Computed values

Compound; System; Method; Remark; Ga 2p3/2 XPS binding energy on the vacuum scale with single-line experimental calibration [eV]
OH-terminated amorphous InGaZnO4 (6.9 OH nm⁻²); "surface Ga atom (bonded to 5 O; 1.8 Å below the surface's top heavy atom)"; r2SCAN ΔSCF on r2SCAN+rVV10 geometries; "its lab check passed, but had no case like this; one small patch, and a learned potential made the glass; the surface is metastable, as it has a lower form; its calibration, in a metal, may not carry over"; 1122.26